Calculated properties

LDA run on hexagonal Pd3Ni3GeSi2 (P-6, hexagonal), under 8 GPa finished: near-Fermi-level density of states (DOS, window half-width ≈ 0.2 eV) = 0.236 states/eV per atom
CHGNet 0.3.0 (machine-learned potential) run on BN (F-43m), -3% uniaxial strain along [111] finished: lowest zone-center optical phonon frequency (negative if imaginary) = 719.4 cm-1
GGA-PBEsol run on tetragonal Ba2ScNbO6 (P4/mmm, tetragonal), under uniaxial strain of +1% in the [110] direction finished: computed band gap = 0.5 eV
revPBE run on HfGeSi2O8 (I-4m2) finished: electron effective mass m* = 0.37 m0